{"formula": "polar orthorhombic (Pca21) Hf0.5Zr0.5O2 with Y on 6.25% of the cation sites and compensating vacancies on 1.56% of the O sites", "case": "(001) film at 0% biaxial strain, one quasi-random Hf15Zr15Y2O63 cell, uniform polarization reversal through the tetragonal structure", "xc": "DFT (PBEsol)", "remark": "the same calculation in r2SCAN+rVV10 missed its lab check; real films switch at far lower fields", "intrinsic coercive field from the path's steepest slope (forward) [MV/cm]": 10.7, "intrinsic coercive field from the path's steepest slope (backward) [MV/cm]": 7.8}